DFT results

Q: What does PBE0-D3(BJ) give for the gas-phase reaction SbH2(OtBu) → SbH + tBuOH (remark: not checked against measurements)?
A: The heat of reaction at 298 K (ΔH, negative if exothermic) is 86.2 kJ mol⁻¹ and the reaction entropy at 298 K and 1 bar is 144 J/(mol K).

Q: What does PBE0-D3(BJ) give for the gas-phase reaction SiMe3Cl + HF → SiMe3F + HCl?
A: The heat of reaction at 298 K (ΔH, negative if exothermic) is -31.4 kJ mol⁻¹ and the reaction entropy at 298 K and 1 bar is 3 J/(mol K).